Calculations on the TiV2Si6(001) surface (space group C222, no. 21) (12.8 Å thick film) with HSE06 yield a computed VBM–CBM gap of 0.00 eV.
Calculations on V2CdBr6 (space group C2/m) with PBEsol+DMFT (remark: not the ground state) yield a computed VBM–CBM gap of 2.37 eV.